First-principles data

We ran r²SCAN on La at the Cu/TiN coincidence phase boundary with (111) planes facing each other and N-terminated TiN (substituting on the most open Cu site, one solute atom per 0.66 nm², matched at 4:3 surface cells, rotated by 30°, TiN strained by -2.4% and -2.4%) (remark: not checked against measurements; an idealized interface, with no sites tried inside the TiN; may depend strongly on the coverage; the two sides sheared, so it depends on the coverage) and found that its energy change on moving the solute from a substitutional site in bulk Cu to the segregation site is 0.34 eV.
When an H atom (neighbours Ga at 1.71 Å (which has 4 O), In at 2.01 Å (5 O); nearest O at 2.48 and 2.51 Å) at an O vacancy holding one H (charge -1; as H on metal; the missing O was bonded to 1 In and 2 Ga; nearest metals In at 1.8 Å, Ga at 1.8 Å, Ga at 2.4 Å, Zn at 2.8 Å and In at 2.9 Å) in amorphous In-Ga-Zn oxide (In:Ga:Zn = 2:3:1) is calculated with LAK on r²SCAN geometries (remark: such values missed their lab check, which had only other elements; a learned potential made the glass; metals trap two of the electrons, and in HSE06 such forms are almost never as stable as charge +1), the NQCC C_Q for ²H is 0.042 MHz and the asymmetry parameter η of the electric field gradient tensor is 0.82.
When Ru replacing Zn in zinc oxide ZnO (charge 0, spin 2, about Cs symmetry, nucleus: O with 3 Zn at 1.95 to 1.96 Å and 1 Ru at 2.19 Å, 2.19 Å from the atom with the most spin, mean of 2 alike) is calculated with HSE06, the ¹⁷O A_iso is -16.9 MHz, the A_dip(¹⁷O) (A∥ = A_iso + 2A_dip) is -2.38 MHz, the ¹⁷O CQ is -0.85 MHz, the ηQ is 0.86, the net spin within the atom's Voronoi cell is 0.125 electrons and the integrated s spin density inside the atomic PAW sphere is 0.008 electrons.
When the reaction Zn-O-H* + AlMe3 → Zn-O-AlMe2* + CH4 (next cycle's ligand exchange; following O-H* + ZnMe2 → O-ZnMe* + CH4 and then O-ZnMe* + H2O → O-Zn(OH)* + CH4; the grafted Zn is bonded to one O and one OH of the surface) on (101) surface of α-cristobalite SiO₂ with 4.9 Q³ silanols per nm² (1.63 nm² cell) is calculated with r²SCAN+rVV10, the zero-point energy correction to the activation barrier from the adsorbed state is -0.12 eV, the zero-point correction to ETS − E(separated reactants) is -0.04 eV, the ΔZPE of adsorption prior to reaction is 0.09 eV and the zero-point energy correction to the reaction energy (separated reactants to separated products) is 0.07 eV.
We ran r²SCAN+rVV10 on a shorted capacitor of wurtzite Al0.67Sc0.33N (0001) on Al(111) and under Ru(0001) (8 cation planes thick, ordered alloy with zigzag chains of the rarer cation, fcc Al and hcp Ru strained to fit the film, abrupt single-domain model, polarized away from the top interface, at the interface that the polarization points away from) (remark: not checked against measurements) and found that its density of atomic contacts across the interface between film-side N and electrode-side Ru is 16.9 per nm², its minimum distance between N in the film and Ru in the electrode is 2.07 angstrom, its mean contact distance between the film's nitrogen and the electrode's ruthenium atoms is 2.30 angstrom, its density of atomic contacts across the interface between film-side Sc and electrode-side Ru is 13.3 per nm², its minimum distance between Sc in the film and Ru in the electrode is 2.68 angstrom and its mean contact distance between the film's scandium and the electrode's ruthenium atoms is 3.12 angstrom.
We ran RPBE//rev-vdW-DF2 on N₂O adsorbed on PF₃-precovered Ru(0001) with 2.9 PF₃ per nm² (1.02 nm² cell) (remark: the same calculation in rev-vdW-DF2 missed its lab check on clean surfaces) and found that its adsorption energy E_ads (negative = bound) is 0.10 eV.
We ran DD-PBE0 on HSE06 geometries on Te replacing As paired with a Ga monovacancy in gallium arsenide GaAs (charge -1, spin 1/2, about Cs symmetry, nucleus: As with 3 Ga at 2.45 Å, with the most spin) (remark: sensitive to the k-mesh; rough, as it's sensitive to the k-mesh) and found that its ⁷⁵As nuclear quadrupole coupling constant is 54.0 MHz.
When a Ga atom (neighbours O at 1.82, 1.87, 1.97 and 1.98 Å; nearest metal Ga at 2.67 Å; 3.84 Å from the defect) at an O vacancy (charge +1; the missing O was bonded to 3 Ga; nearest metals Ga at 1.9 Å, Ga at 2.2 Å, Ga at 3.1 Å, Ga at 3.1 Å and Ga at 3.2 Å) in Ga₂O₃ with an amorphous structure is calculated with HSE06 on r²SCAN geometries (remark: not checked against measurements; a learned potential made the glass; this method's Ga and In couplings were 30 to 70% too small in two measured radicals; the isotropic part lacks core polarization; this form is never the stable one in HSE06), the isotropic component of the ⁶⁹Ga hyperfine coupling tensor is 758 MHz, the principal hyperfine parameter Aii(⁶⁹Ga), smallest by absolute value is 724 MHz, the ⁶⁹Ga HFC tensor principal value of intermediate magnitude is 725 MHz and the principal ⁶⁹Ga HFCC (largest in magnitude) is 826 MHz.